Simulation summary

We ran optB88-vdW on rev-vdW-DF2 geometries on an ordered monolayer of the amine C18H39N (R-NH2 → RNH2*, R = octadecyl) on clean platinum (111) surface (grafting density 4.28 molecules/nm², 2 per simulation cell) (remark: not checked against measurements; noisy by about 0.05 eV) and found that its Φ$_{bare}$ is 5.98 eV.

We ran r2SCAN+rVV10 on rev-vdW-DF2 geometries on an ordered monolayer of C6H6O (R-OH → RO* + ½ H2, R = phenyl) on clean iridium (111) surface (grafting density 3.93 molecules/nm², 2 per simulation cell) (remark: not checked against measurements) and found that its Φ$_{bare}$ is 5.65 eV.